Calculated properties

## ring-C5 adsorbed on Rh(111), ring-C5: a ring of bare carbon atoms
rev-vdW-DF2 results
shortest C–Rh bond length between adsorbate and surface: 2.00 Å
maximum C–C bond distance in the adsorbate: 1.54 Å